First-principles data

the gas-phase abstraction SiH2(CH3)2 + OH → SiH(CH3)2 + H2O was studied in transition-state theory with Eckart tunneling on CCSD(T)//ωB97X-D3(BJ) (remark: this method's rates of abstraction were about tenfold off measurements; overstated, as the saddle lies below the reactants), where its log10 of the rate constant in cm³ molecule⁻¹ s⁻¹ (100 °C, high-pressure limit) equals -11.0, its log10 of the rate constant in cm³ molecule⁻¹ s⁻¹ (200 °C, high-pressure limit) equals -11.0, its log10 of the rate constant in cm³ molecule⁻¹ s⁻¹ (300 °C, high-pressure limit) equals -11.1 and its log10 of the rate constant in cm³ molecule⁻¹ s⁻¹ (400 °C, high-pressure limit) equals -11.1.